Computed values

With HSE, we obtain for orthorhombic Hf3Ti2W in Cmmm a volume of 19.7 A^3/atom.
Calculations on a neutral Vac_Ni center in tetragonal ZrNi4P2 in P42/mnm (28-atom cell, from the pure elements) with GGA-PBEsol yield a ΔEf of 1.32 eV.
Calculations on orthorhombic PdZn5(010) in Cmmm (5.8 Å film) with HSE yield a work function of 4.29 eV.
Calculations on rhombohedral AuCuF6(11-20) in R-3 (10.6 Å film) with rVV10 yield an EA of 8.46 eV.